{"compound": "CaNbNO2", "space_group": "P4mm, No. 99", "method": "TASK", "remark": "doubtful", "hole effective mass (harmonic mean over directions) [m₀]": 0.642}
{"compound": "LiGaSi", "space_group": "P6_3/mmc, No. 194", "method": "HSE", "calculated bandgap energy [eV]": 0.40}
{"compound": "LiLuTe2", "space_group": "R-3m, No. 166", "method": "HSE", "remark": "doubtful: it includes the strain energy of another functional's geometry", "E_f [eV atom⁻¹]": -1.46}
{"compound": "InAl2N3", "space_group": "Imm2, No. 44", "system": "biaxial ε∥ = +1%, (010) plane", "method": "HSE06+BSE", "refractive index at λ = 589 nm from the Bethe–Salpeter equation": 2.426}
{"compound": "TiVTaS6", "space_group": "P3m1, No. 156", "method": "LDA", "remark": "doubtful: it includes the strain energy of another functional's geometry", "E_f [eV atom⁻¹]": -1.19}
{"compound": "Ga2AlBAs4", "space_group": "I-42m, No. 121", "method": "GGA-PBEsol", "hole effective mass (harmonic mean over directions) [m₀]": 0.161, "Voigt–Reuss–Hill shear modulus [GPa]": 52.52, "aggregate Young's modulus Y (VRH) [GPa]": 130.1, "C11 [GPa]": 135.7, "C12 [GPa]": 57.62}
{"compound": "RbAg2YCl6", "space_group": "R-3, No. 148", "method": "LDA", "CBM effective mass [m₀]": 0.43}
{"compound": "In2GaAl2As5", "space_group": "Imm2", "method": "GW (G₀W₀@PBEsol)", "calculated bandgap energy [eV]": 1.27}